DFT results

In experiments on bulk MnO2 (β), the band gap is 0.26 eV (thermal gap from intrinsic conduction, intrinsic conductivity vs temperature). We ran HSE on the gamma-manganese dioxide(001) surface in #12 (t_film = 19.6 Å) (remark: not the ground state) and found that its calculated energy gap is 1.64 eV.